Simulation summary

Within G0W0 from r2SCAN, InAlSeS$_2$ (No. 36) is found to have an onset energy of fast electron-initiated impact ionization (G0W0) of 7 eV, a calculated E$_g$ (G0W0, as used in the ionization rates) of 3.23 eV, a G0W0 onset energy for rapid impact ionization by hot holes of 4.1 eV and a one-shot GW lifetime of electrons 15 eV above the bottom of the conduction band of 0.67 fs.